{"formula": "La4AgAuCu2Se8", "sg": "P2", "case": "-3% [010] uniaxial strain", "xc": "PBE+D3(BJ)", "calculated minimum vertical band gap [eV]": 0.955}
{"formula": "Li3Bi (lithium bismuthide)", "sg": "P6_3/mmc", "case": "+2.4% [11-20] uniaxial strain", "xc": "vdW-DF-C09", "calculated minimum vertical band gap [eV]": 0.728}
{"formula": "Pb2SnHfO6", "sg": "P4/mmm", "case": "at the lattice parameters of Pb2SnTiO6", "xc": "DFT-PBEsol", "calculated minimum vertical band gap [eV]": 2.452}
{"formula": "InGaAlP3", "sg": "P3m1", "xc": "DFT (r2SCAN)", "calculated minimum vertical band gap [eV]": 1.532}